First-principles data

At the EV93 level, MnCdGe2As4 in I-4 shows a maximum spin magnetic moment on a single atom of 4.143 μ_B.